Computed values

formula; system; method; calculated ε(lowest unoccupied) − ε(highest occupied) [eV]; M_tot per cell [μB]; largest single-site spin moment (m_max) [μB]
zinc orthosilicate-II; v_Si⁰, 28-atom supercell; HSE03; 2.387; 4; 0.776